Computed values

crystal; symmetry; method; enthalpy of mixing ΔH_mix from the P63/mmc end members SrPdSb and SrPdAs [meV atom⁻¹]
ordered SrPdSb0.5As0.5; C2/m; HSE06; 5.595